crystal & space group & system & method & remark & result \\
\hline
Al5CuPtCo & P4mm, tetragonal & (110) facet, 10.0 Å film & r2SCAN+rVV10 & - & density of electronic states g(E) within roughly 0.2 eV on either side of the Fermi level 0.350 states/eV per atom; spin polarization around the Fermi energy 2.75 %; maximum site-projected spin moment 1.191 Bohr magnetons \\
HfSTe & Pm, monoclinic & isolated sheet, 2 layers & HSE06+D3(BJ) & - & density of electronic states g(E) within roughly 0.2 eV on either side of the Fermi level 0.030 states/eV per atom \\
copper antimony disulfide & C2/c, monoclinic & - & DFT (PBEsol) & - & density of electronic states g(E) within roughly 0.2 eV on either side of the Fermi level 0.221 states/eV per atom \\
InZnSr4 & - & (110) slab, about 8 Å thick, with Ga for the outermost In & DFT (PBEsol) & - & density of electronic states g(E) within roughly 0.2 eV on either side of the Fermi level 0.869 states/eV per atom \\
Cu3NiLa3 & C2/m, monoclinic & (001) facet, 14.5 Å film & hybrid DFT (HSE06) & - & density of electronic states g(E) within roughly 0.2 eV on either side of the Fermi level 0.611 states/eV per atom \\
CaLa & - & (110) film, about 10 Å thick ({100} on the underlying cubic axes), with Sr for the outermost Ca & DFT (r2SCAN) & - & density of electronic states g(E) within roughly 0.2 eV on either side of the Fermi level 1.455 states/eV per atom \\
Fe2MoV & P4/mmm, tetragonal & (110) facet, 3.9 Å film & DFT (r2SCAN) & doubtful & density of electronic states g(E) within roughly 0.2 eV on either side of the Fermi level 0.756 states/eV per atom; spin polarization around the Fermi energy -33.00 %; maximum site-projected spin moment 2.465 Bohr magnetons \\
TiSiSb & - & (100) slab, about 9 Å thick (on the ordered crystal's own axes), with V for the outermost Ti & hybrid DFT (HSE06) & - & density of electronic states g(E) within roughly 0.2 eV on either side of the Fermi level 0.400 states/eV per atom; spin polarization around the Fermi energy -16.78 %; maximum site-projected spin moment 1.960 Bohr magnetons \\
Sc2ZrGa2 & - & (101) film, about 12 Å thick (on the ordered crystal's own axes) & HISS & - & density of electronic states g(E) within roughly 0.2 eV on either side of the Fermi level 0.667 states/eV per atom \\
GaZnSr & P6_3/mmc, hexagonal & (11-20) facet, 9.1 Å film & mBEEF & doubtful & density of electronic states g(E) within roughly 0.2 eV on either side of the Fermi level 0.912 states/eV per atom \\
Pt5Ti & Cmmm, orthorhombic & (100) facet, 7.7 Å film & TM & - & density of electronic states g(E) within roughly 0.2 eV on either side of the Fermi level 0.829 states/eV per atom \\
Cu2PdSc2 & - & (110) slab, about 12 Å thick (on the ordered crystal's own axes) & vdW-DF3-opt1 & - & density of electronic states g(E) within roughly 0.2 eV on either side of the Fermi level 0.605 states/eV per atom \\
BiInMg2 & Pmmn, orthorhombic & (100) facet, 10.5 Å film & hybrid DFT (HSE06) & doubtful: the cell's symmetry or starting geometry may have kept it from a lower structure & density of electronic states g(E) within roughly 0.2 eV on either side of the Fermi level 0.356 states/eV per atom \\
InCu8 & I4/mmm, tetragonal & (100) facet, 7.8 Å film & rev-vdW-DF2 & doubtful & density of electronic states g(E) within roughly 0.2 eV on either side of the Fermi level 0.276 states/eV per atom \\
Sn4CdTe5 & I4/m, tetragonal & (100) facet, 4.9 Å film & hybrid DFT (HSE06) & - & density of electronic states g(E) within roughly 0.2 eV on either side of the Fermi level 0.248 states/eV per atom \\
WTa3HfC5 & I4mm, tetragonal & (110) facet, 6.7 Å film & hybrid DFT (HSE06) & - & density of electronic states g(E) within roughly 0.2 eV on either side of the Fermi level 0.274 states/eV per atom \\
half-Heusler RuHfSb & - & (110) facet, 4.4 Å film & DFT (PBEsol) & - & density of electronic states g(E) within roughly 0.2 eV on either side of the Fermi level 1.212 states/eV per atom \\
VHfGe & P4/nmm, tetragonal & (100) facet, 14.6 Å film & DFT (PBEsol) & - & density of electronic states g(E) within roughly 0.2 eV on either side of the Fermi level 0.673 states/eV per atom \\
Au5Pd4 & I4/mmm, tetragonal & (100) facet, 8.5 Å film & DFT (PBEsol) & - & density of electronic states g(E) within roughly 0.2 eV on either side of the Fermi level 0.931 states/eV per atom \\
CrW3 & Fm-3m, cubic & (110) facet, 6.5 Å film & DFT (PBEsol) & doubtful & density of electronic states g(E) within roughly 0.2 eV on either side of the Fermi level 0.974 states/eV per atom \\
Ni3PtSc4 & R-3m, rhombohedral & (11-20) facet, 11.2 Å film & HSE12s & - & density of electronic states g(E) within roughly 0.2 eV on either side of the Fermi level 0.539 states/eV per atom \\
La3NTeSe & P2_1/m, monoclinic & (110) facet, 7.6 Å film & DFT (PBEsol) & - & density of electronic states g(E) within roughly 0.2 eV on either side of the Fermi level 0.557 states/eV per atom \\
La3RhAl3Ge2 & P-62m & (10-10) surface, 12.5 Å film & r2SCAN+D3(BJ)-ATM+SOC & - & density of electronic states g(E) within roughly 0.2 eV on either side of the Fermi level 0.484 states/eV per atom \\
GaIrSc & P-62m, hexagonal & (10-10) facet, 6.1 Å film & DFT (r2SCAN) & - & density of electronic states g(E) within roughly 0.2 eV on either side of the Fermi level 0.577 states/eV per atom \\
Co4ZrP2 & P4_2/mnm, tetragonal & (001) facet, 7.0 Å film & hybrid DFT (HSE06) & - & density of electronic states g(E) within roughly 0.2 eV on either side of the Fermi level 0.168 states/eV per atom; spin polarization around the Fermi energy -53.64 %; maximum site-projected spin moment 1.840 Bohr magnetons \\
CuPt2 & R-3m, rhombohedral & - & hybrid DFT (HSE06) & - & density of electronic states g(E) within roughly 0.2 eV on either side of the Fermi level 0.597 states/eV per atom; Fermi-surface average of vF 7.293 10⁵ m/s \\
Hf2IrPd & Cmcm & (001) surface, 8.6 Å film & N12 & - & density of electronic states g(E) within roughly 0.2 eV on either side of the Fermi level 0.720 states/eV per atom \\
InAgSr3 & - & (001) slab, about 11 Å thick ({110} on the underlying tetragonal axes), with Ga for the outermost In & DFT (PBEsol) & doubtful & density of electronic states g(E) within roughly 0.2 eV on either side of the Fermi level 0.993 states/eV per atom \\
CuNi2W & P4/mmm, tetragonal & (110) facet, 3.8 Å film & DFT (PBEsol) & - & density of electronic states g(E) within roughly 0.2 eV on either side of the Fermi level 1.070 states/eV per atom \\
Co2Sc7Se2 & Imm2, orthorhombic & (010) facet, 13.8 Å film & DFT (r2SCAN) & - & density of electronic states g(E) within roughly 0.2 eV on either side of the Fermi level 0.881 states/eV per atom \\
ZnSr2GeN & P2_1/m, monoclinic & (010) facet, 5.6 Å film & hybrid DFT (HSE06) & - & density of electronic states g(E) within roughly 0.2 eV on either side of the Fermi level 0.256 states/eV per atom \\
Bi2Eu3S4F4 & I4/mmm, tetragonal & isolated sheet, 2 layers & rVV10 & - & density of electronic states g(E) within roughly 0.2 eV on either side of the Fermi level 2.235 states/eV per atom; spin polarization around the Fermi energy 91.87 %; maximum site-projected spin moment 6.653 Bohr magnetons \\